[DFT-PBE] Br2Ca2CuO2, two-dimensional (2D) nanosheet (remark: doubtful): electronic DOS in a window of about ±0.4 eV centered on the Fermi energy = 0.114 states/eV per atom
[r2SCAN+D3(BJ)] tolbachite (Cl2Cu), two-dimensional (2D) nanosheet, 4 ML: electron affinity = 6.37 eV